Computed values

BeB<sub>2</sub>S<sub>4</sub> (I-42m, No. 121) by r2SCAN => r2SCAN (∂p/∂T)_V at 300 K 1.77 MPa/K, thermoelastic relaxation strength Δ<sub>TE</sub> (r²SCAN, T = 300 K) 4.66 parts per thousand
LaRu<sub>2</sub>P<sub>2</sub> (I4/mmm, No. 139) by r2SCAN => r2SCAN (∂p/∂T)_V at 300 K 2.72 MPa/K
Y2S3 (R-3c) by r2SCAN => r2SCAN (∂p/∂T)_V at 300 K 1.45 MPa/K
dimagnesium carbide (Fm-3m, No. 225) by r2SCAN => r2SCAN (∂p/∂T)_V at 300 K 3.95 MPa/K
LiScHf2N4 (I-4m2) by r2SCAN => r2SCAN (∂p/∂T)_V at 300 K 6.73 MPa/K
Li<sub>3</sub>Br<sub>2</sub>Cl (P-3m1, No. 164) by r2SCAN => r2SCAN (∂p/∂T)_V at 300 K 4.58 MPa/K, adiabatic temperature rise per unit pressure at 300 K from r2SCAN 23.0 K/GPa
2H-LiNbS<sub>2</sub> by r2SCAN => r2SCAN (∂p/∂T)_V at 300 K 3.10 MPa/K
calcite-type aluminum orthoborate by r2SCAN => r2SCAN (∂p/∂T)_V at 300 K 3.39 MPa/K
KNbS<sub>2</sub> (P6<sub>3</sub>/mmc, No. 194) by r2SCAN => r2SCAN (∂p/∂T)_V at 300 K 2.30 MPa/K
Na<sub>2</sub>AgP (Cmcm, No. 63) by r2SCAN => r2SCAN (∂p/∂T)_V at 300 K 2.72 MPa/K
TiWRe<sub>2</sub> (Fm-3m, No. 225) by r2SCAN => r2SCAN (∂p/∂T)_V at 300 K 4.31 MPa/K, absolute value of the r²SCAN mean coefficient of linear thermal expansion (CLTE) at 300 K 4.8 ppm/K
SrSiF6 (R-3m) by r2SCAN => r2SCAN (∂p/∂T)_V at 300 K 4.35 MPa/K